GaInPSb (P3m1), (11-20) surface plane, 8.4 Å thick film
functional: DFT (PBEsol)
average nearest-neighbor distance ⟨dNN⟩: 2.453 Å
height difference between the highest and lowest nuclei in the film: 7.108 Å
shortest nearest-neighbor distance: 2.296 Å